Calculated properties

Task: estimate the rev-vdW-DF2 result for the reaction Mo(N(CH3)2)4(NH)* → Mo(N(CH3)2)4* + NH* on Mo/N-terminated β-Mo2N(001).
Answer: Mo-N bond length in the transition state (breaking bond) 2.79 angstrom, rigid-slab imaginary frequency at the first-order saddle point, given as a positive number 213 1/cm, net Bader charge of the adsorbate at the transition state -1.45 e and ΔZPE‡ (forward) -0.04 eV

Task: estimate the rev-vdW-DF2 result for the reaction Mo((CH3)3CN)2Cl2* → Mo((CH3)3CN)Cl2* + (CH3)3CN* on Mo(110) (remark: the barrier may be far too high, as the path may not begin at the reactant's lowest pose; it probably has a faster way to split; further bonds break past the saddle).
Answer: Mo-N bond length in the transition state (breaking bond) 2.80 angstrom, rigid-slab imaginary frequency at the first-order saddle point, given as a positive number 79 1/cm, net Bader charge of the adsorbate at the transition state -2.18 e and ΔZPE‡ (forward) -0.01 eV